First-principles data

- monoclinic ZrO2 (P21/c, monoclinic), defect pair of the O self-interstitial and a Hf atom occupying a Zr lattice site (O_i–Hf_Zr), charge -2, atom: Zr with 8 O at 2.07 to 2.40 Å, 2.1 Å from the defect: r2SCAN ΔSCF (remark: such values missed their lab check, which had only other elements) core-level Zr 3d binding-energy shift (relative to the perfect crystal) -0.59 eV, initial-state part of the Zr 3d shift (relative to the perfect crystal) -0.50 eV, final-state (screening) part of the Zr 3d shift (relative to the perfect crystal) -0.09 eV
- amorphous ZrO2 on amorphous Al2O3, Zr atom (bonded to 5 O at 2.00 to 2.13 Å; 2.4 Å from the defect's centre; 0.4 Å into the amorphous ZrO2 from the interface) at an O vacancy (charge 0; 2.0 Å into the amorphous Al2O3 from the interface) in a stack: PBEsol ΔSCF on HSE06 geometries (remark: atoms' shifts narrowly missed their lab check; one small model of the interface) core-level Zr 3d binding-energy shift (relative to the mean line inside the amorphous ZrO2 without the defect) -0.36 eV, initial-state part of the Zr 3d shift (relative to the mean line inside the amorphous ZrO2 without the defect) -0.32 eV, final-state (screening) part of the Zr 3d shift (relative to the mean line inside the amorphous ZrO2 without the defect) -0.04 eV